We ran LDA on epsilon-SnAg3 [Pmmn] and found that its electronic density of states near the Fermi level (within about 0.2 eV) is 0.264 states/eV per atom.
We ran PW91 on Ta2Nb3N5 [P-6m2] (remark: doubtful) and found that its electronic density of states near the Fermi level (within about 0.2 eV) is 0.070 states/eV per atom.
When BaCaNb2O6 [P4/mmm] (+2.25% uniaxial strain along [100], other dimensions held) is calculated with AM05, the electronic density of states near the Fermi level (within about 0.2 eV) is 0.245 states/eV per atom.
When TiZr2HfN4 [P2/m] ((001)-plane biaxial strain: +3.6%) is calculated with LAK, the electronic density of states near the Fermi level (within about 0.2 eV) is 0.371 states/eV per atom.
When rock-salt CoO (using the FeO cell parameters) is calculated with PBEsol, the electronic density of states near the Fermi level (within about 0.2 eV) is 1.916 states/eV per atom, the average vF is 1.019 10⁵ m/s, the spin polarization P close to the Fermi level is -87.11 % and the maximum local spin moment is 2.601 Bohr magnetons. Experimentally, unstrained CoO (rock salt, Fm-3m) has an ordered moment of 3.8 μB (for Co).
We ran PBE on an ultrathin sheet of V2WS6 and found that its electronic density of states near the Fermi level (within about 0.2 eV) is 0.514 states/eV per atom, its spin polarization P close to the Fermi level is 14.91 % and its maximum local spin moment is 0.257 Bohr magnetons.
When NiTiLa2S6 [Fm-3m] is calculated with r²SCAN, the electronic density of states near the Fermi level (within about 0.2 eV) is 0.295 states/eV per atom.
When TaSi3C2Ge2 [Pm] (+0.8% uniaxial strain along [100]) is calculated with PBE, the electronic density of states near the Fermi level (within about 0.2 eV) is 0.179 states/eV per atom.
When FePtNi2 [P4mm] is calculated with WC, the electronic density of states near the Fermi level (within about 0.2 eV) is 1.200 states/eV per atom, the average vF is 2.872 10⁵ m/s, the spin polarization P close to the Fermi level is -66.00 % and the maximum local spin moment is 2.839 Bohr magnetons.
When Sn2GeSi [Pmm2] ((001)-plane biaxial strain: +1%) is calculated with r²SCAN (remark: doubtful), the electronic density of states near the Fermi level (within about 0.2 eV) is 0.031 states/eV per atom.
When AuIrMo6 [Pm-3] ((110)-plane biaxial strain: +2%) is calculated with PBE, the electronic density of states near the Fermi level (within about 0.2 eV) is 1.060 states/eV per atom, the total energy per atom referenced to zero strain is 11.65 meV atom⁻¹ and the average in-plane normal stress (+ tensile, − compressive) is 6.032 GPa.
When B2 TiPd [Pm-3m] is calculated with SCAN, the electronic density of states near the Fermi level (within about 0.2 eV) is 1.315 states/eV per atom and the average vF is 3.893 10⁵ m/s.
When an ultrathin sheet of NbTaZr2S4Se4 (+0.75% in-plane biaxial strain) is calculated with PBEsol (remark: doubtful), the electronic density of states near the Fermi level (within about 0.2 eV) is 0.468 states/eV per atom.
We ran LAK on Cu3Pt [Pm-3m] and found that its electronic density of states near the Fermi level (within about 0.2 eV) is 0.380 states/eV per atom.
We ran PBE on GeSiCSn [R3m] and found that its electronic density of states near the Fermi level (within about 0.2 eV) is 0.049 states/eV per atom.
When Pb2NbCGe2 [P3m1] is calculated with PBEsol, the electronic density of states near the Fermi level (within about 0.2 eV) is 0.494 states/eV per atom.
We ran PBE on ZrNbO4 [P-4m2] ((001)-plane biaxial strain: -1.2%) and found that its electronic density of states near the Fermi level (within about 0.2 eV) is 0.649 states/eV per atom, its total energy per atom referenced to zero strain is 5.505 meV atom⁻¹ and its average in-plane normal stress (+ tensile, − compressive) is -6.688 GPa.
When BaGeCO [P3m1] is calculated with AM05, the electronic density of states near the Fermi level (within about 0.2 eV) is 0.893 states/eV per atom and the average vF is 2.267 10⁵ m/s.
We ran PBEsol on a sheet of MoTaS4 and found that its electronic density of states near the Fermi level (within about 0.2 eV) is 0.446 states/eV per atom.
We ran PBE on Fe3OsB4 [Pm] ((001)-plane biaxial strain: -1%) and found that its electronic density of states near the Fermi level (within about 0.2 eV) is 0.687 states/eV per atom, its spin polarization P close to the Fermi level is -57.20 %, its maximum local spin moment is 1.604 Bohr magnetons, its total energy per atom referenced to zero strain is 2.090 meV atom⁻¹ and its average in-plane normal stress (+ tensile, − compressive) is -3.920 GPa.
When Ni2Pt2GeSi3 [P4mm] is calculated with LDA, the electronic density of states near the Fermi level (within about 0.2 eV) is 0.275 states/eV per atom.
We ran PBEsol on MnVLa2S6 [Fm-3m] (remark: not the ground state) and found that its electronic density of states near the Fermi level (within about 0.2 eV) is 0.643 states/eV per atom, its spin polarization P close to the Fermi level is 57.72 % and its maximum local spin moment is 3.105 Bohr magnetons.
When NbTa2VN4 [P3m1] is calculated with PBE, the electronic density of states near the Fermi level (within about 0.2 eV) is 0.362 states/eV per atom.
We ran optB88-vdW on simple cubic As (remark: doubtful) and found that its electronic density of states near the Fermi level (within about 0.2 eV) is 0.449 states/eV per atom.
We ran LDA (VWN) on LaH3 [Fm-3m] (-1% [110] uniaxial strain) (remark: doubtful) and found that its electronic density of states near the Fermi level (within about 0.2 eV) is 0.036 states/eV per atom.
We ran r²SCAN on IrMo [R-3m] ((0001)-plane biaxial strain: +3%) and found that its electronic density of states near the Fermi level (within about 0.2 eV) is 0.793 states/eV per atom, its average vF is 6.331 10⁵ m/s, its total energy per atom referenced to zero strain is 51.75 meV atom⁻¹ and its average in-plane normal stress (+ tensile, − compressive) is 17.68 GPa.
When SiC [P-6m2] is calculated with PBEsol, the electronic density of states near the Fermi level (within about 0.2 eV) is 0.283 states/eV per atom, the average vF is 10.85 10⁵ m/s and the total energy with respect to the P3m1 structure is 1233 meV atom⁻¹.
We ran PBE on Ga4IrPd3La2 [P4mm] and found that its electronic density of states near the Fermi level (within about 0.2 eV) is 0.837 states/eV per atom.
When TaBaO3 [Pm-3m] ((001)-plane biaxial strain: -1%) is calculated with PBEsol, the electronic density of states near the Fermi level (within about 0.2 eV) is 0.224 states/eV per atom, the total energy per atom referenced to zero strain is 3.966 meV atom⁻¹ and the average in-plane normal stress (+ tensile, − compressive) is -4.523 GPa.
When Hf2InC MAX phase [P63/mmc] is calculated with r²SCAN, the electronic density of states near the Fermi level (within about 0.2 eV) is 0.228 states/eV per atom.
We ran LDA on Co3Mo3Ta2 [Amm2] and found that its electronic density of states near the Fermi level (within about 0.2 eV) is 1.274 states/eV per atom.
When NbVSi4 [C2/m] is calculated with AM05 (remark: doubtful: the average over energy may be far from the value at the Fermi level itself, and can even change the other way), the electronic density of states near the Fermi level (within about 0.2 eV) is 0.356 states/eV per atom.